DFT results

tetragonal TaCu (P4/mmm, no. 123) was studied in GGA-PBE, where its density of states within about 0.2 eV of the Fermi level equals 0.866 states/eV per atom and its mean Fermi velocity equals 5.015 10⁵ m/s.
A 2D sheet of InS was studied in GGA-PBEsol, where its ionization potential equals 6.42 eV.
trigonal ordered GaSe0.75S0.25 (P3m1, no. 156) was studied in PBE+D3(BJ), where its volume equals 23.8 Å³ per atom.
rhombohedral LiF2H (R-3m, no. 166) was studied in revTPSS, where its volume equals 8.4 Å³ per atom.
rhombohedral ordered In0.75Ga0.25Sb (R3m, no. 160) was studied in GGA-PBE, where its lattice constant a equals 4.628 Å, its lattice constant c equals 90.38 Å, its density equals 5.357 g/cm³, its mean distance to the nearest neighbour equals 2.810 Å, its shortest distance from In to its first shell of neighbours equals 2.847 Å and its longest distance from In to its first shell of neighbours equals 2.870 Å.
1T-PtSe2 (biaxial ε∥ = +0.8%, (0001) plane) was studied in optB88-vdW (remark: doubtful: it relaxed to a cell whose proportions differ from the given one's by over 8%), where its density of states within about 0.2 eV of the Fermi level equals 0.183 states/eV per atom, its mean Fermi velocity equals 3.634 10⁵ m/s, its energy relative to the unstrained cell equals 1.531 meV/atom and its mean in-plane stress, positive in tension equals 1.209 GPa.
orthorhombic FeCo2Ni4Cu (Pmm2, no. 25) was studied in EAM (force field), where its bulk modulus equals 164 GPa.
trigonal VMoN2 (P-3m1, no. 164) (biaxial ε∥ = +3%, (0001) plane) was studied in r²SCAN (remark: without LO-TO splitting), where its highest zone-center phonon frequency equals 590 cm⁻¹.